Ge1 Mo1 Ru1 in F-43m was studied in vdW-DF-cx, where its atomic volume equals 16.5 Å³ per atom.
Ge2Te3I4 in P-3m1 was studied in HSE06, where its computed smallest direct gap equals 1.08 eV.
Bi2 Cu1 La1 in I4/mmm was studied in r2SCAN+rVV10, where its free-carrier plasma frequency along the direction where it is highest equals 5.41 eV and its ratio of the second-smallest to the smallest plasma frequency equals 2.5.
LiCa2CuSb4 in P-4m2 was studied in r2SCAN+rVV10, from the optical spectrum, where its Drude plasma energy ħω_p equals 4.96 eV.
Within r2SCAN+rVV10, B3 K1 O5 in Cm is found to have a minimum optical phonon frequency at q = 0 of 66 cm-1 and a max. Gamma-point phonon frequency (incl. LO/TO splitting) of 1471 cm-1.
As1 Cd2 I3 Li2 in P-4m2 was studied in r2SCAN+rVV10, where its volumetric mass density equals 4.42 g/cc, its E_compound − E_competing phases equals 20 meV per atom and its E_coh per atom equals 2.51 eV atom⁻¹.
Al1 Cu1 S4 Zn2 in I-42m was studied in r²SCAN, where its formation energy per atom equals -0.98 eV atom⁻¹.
Within the Bethe-Salpeter equation (on r2SCAN's bands), F2 H2 K2 Mg1 in I4/mmm is found to have a Bethe-Salpeter binding energy Eb of the first singlet exciton of 1.628 eV, a first bright exciton energy above S1 of 0.000 meV, a first bright exciton's total oscillator strength of 8.76 per nm³, a lowest bright exciton oscillator strength for optimally polarised light of 13.1 per nm³ and an energy of the lowest singlet exciton relative to the lowest triplet of 760.1 meV.
Within r2SCAN+D4, Br1 C1 N1 in Pmmn is found to have a net magnetic moment μ of 0.00 μB/atom.
Within r²SCAN, KTl3SnS3 in Cc is found to have a computed energy gap of 1.31 eV.
Cl2 Cs1 I1 in R-3m was studied in G0W0 with spin-orbit coupling, where its computed energy gap equals 4.65 eV.
Cd1 Sn1 Sr1 in Pnma was studied in r²SCAN, where its α_sol (flat surface) equals 47 %, its −ε′/ε″ (300 nm) equals 0.75, its reflectance at 300 nm equals 57 % and its visible light transmission (VLT) at 10 nm film thickness equals 14 %.